Computed values

Crystal, System, Method, Remark, ⁶⁷Zn quadrupolar coupling constant C_Q [MHz], η (EFG)
amorphous InGaZnO4 (cooled at 3 K/ps), "Zn atom (bonded to 3 O; to 4 O without the defect; 1.76 Å from the defect) at an O vacancy (charge 0; the missing O was bonded to 2 In, 1 Ga and 1 Zn; nearest metals Ga at 1.5 Å, Zn at 1.8 Å, In at 2.0 Å, In at 2.5 Å and Zn at 3.3 Å)", r2SCAN meta-GGA, such values missed their lab check; a learned potential made the glass, 20.2, 0.79